According to PBEsol+SOC, W3MoS2Se6 (Pm, monoclinic) (+4.5% uniaxial strain parallel to [010]) has an orientationally averaged effective hole mass (harmonic average) of 0.709 mₑ. According to PBE+rVV10L, ZrTiSi2 (Pmc21) (remark: doubtful: it includes the strain energy of another functional's geometry) has an E_form of -0.84 eV per atom. At the AM05 level, TaWMo6 (Pm, monoclinic) ((001)-plane biaxial strain: -1%) shows a computed energy gap of 0.00 eV. At the GGA-PBE level, Pb4MoWCr2O12 (I4/mmm, tetragonal) (remark: not the ground state; doubtful) shows a computed energy gap of 0.00 eV.